Calculated properties

InAlSe2 (Cm) | r2SCAN+rVV10 shifted to the HSE06 gap | RI at 589 nm (37° from the c axis) 3.25 | index of refraction at 589 nm along a principal axis tilted 48° from a 3.99 | n_b(589 nm) 4.19
Ba₅Sb₂AsO (Cmc2₁, orthorhombic) | r2SCAN+rVV10 shifted to the HSE06 gap | n (E ∥ a, λ = 589 nm) 3.40 | n_b(589 nm) 3.25 | refractive index n in the crystallographic c direction at λ = 589 nm 2.87